Task: estimate the HSE06 with spin–orbit coupling result for electrons in CaLaNS in R3m.
Answer: S (900 K, doping 1e+18 cm⁻³) -693 μV/K, S (900 K, doping 1e+19 cm⁻³) -494 μV/K, S (900 K, doping 1e+20 cm⁻³) -299 μV/K and S (900 K, doping 1e+21 cm⁻³) -123 μV/K